Calculated properties

YRhInGa4 [P4/mmm], Sn substituting for Ga, 1 in 16 by MACE-MPA-0 (machine-learned potential) => substitution energy 0.40 eV
KLi₂AcBi₂ [P-3m1, trigonal], Cd_Li, site fraction 1/8 by PBEsol (remark: doubtful) => substitution energy 0.87 eV
Ta4WTe10 [Cm], Br substituting for Te (site 5 of 10), 1 in 30 by MACE-MPA-0 (machine-learned potential) (remark: doubtful: it includes the strain energy of another functional's geometry) => substitution energy -0.24 eV
LiIrPb₂O₆ [R3, rhombohedral], Bi_Pb (site 2 of 2), site fraction 1/8 by r2SCAN => substitution energy -0.40 eV
La₆In₂C [Fm-3m, cubic], Zn_In, site fraction 1/8 by r2SCAN => substitution energy 1.46 eV
K₂ScBiTe₄ [P2/m, monoclinic], Pb_Bi, site fraction 1/4 by r2SCAN+rVV10 => substitution energy 0.40 eV
LaIr2Ga2 [I4/mmm], Ge substituting for Ga, 1 in 10 by SG4 (remark: doubtful: it includes the strain energy of another functional's geometry) => substitution energy -0.48 eV
PdTe2 [P-3m1], Se substituting for Te, 1 in 36 by optB88-vdW (remark: doubtful: it includes the strain energy of another functional's geometry) => substitution energy 0.05 eV
MgSc₂Zn [P4mm, tetragonal], Al_Zn, site fraction 1/8 by r2SCAN+rVV10 => substitution energy -0.10 eV
ScAu₃O₆ [P-1, triclinic], Zn_Au (site 1 of 3), site fraction 1/9 by r2SCAN+rVV10 => substitution energy -1.51 eV
Hg4Zn3Se2Te5 [Cm], Li substituting for Hg (site 3 of 4), 1 in 12 by r2SCAN => substitution energy -1.35 eV
Sc₂Rh₄ZnSn [R-3m, rhombohedral], In_Zn, site fraction 1/4 by PBEsol => substitution energy 0.01 eV